DFT results

compound & system & theory & remark & result \\
\hline
GaSb (F-43m) with S on 6.25% of the Sb sites (1.1×10²¹ cm⁻³) & periodic array of neutral dopants, at the undoped r2SCAN+rVV10 lattice & r2SCAN meta-GGA & not checked against measurements & Δ(E$_{F}$ − E$_{CBM}$) on switching on spin-orbit coupling for the pristine host in the rigid-band approximation (RBA) at the same n-type carrier density -0.006 eV \\
pristine Ir(111) & surface Ir atom (bonded to 9 Ir, and to Cl of the adsorbate; level with the adsorbate-free surface's top heavy atom; one of 5 alike) beside the adsorbed product of the step WCl5 → WCl4* + Cl*, adsorbed at a surface density of 0.98 × 10¹⁴ per cm² & r2SCAN+rVV10 & the product may have lower forms & min. Ir-Ir bond distance 2.64 Å; maximum Ir–Ir bond length 2.79 Å; Ir–Cl(ads) bond length 2.43 Å \\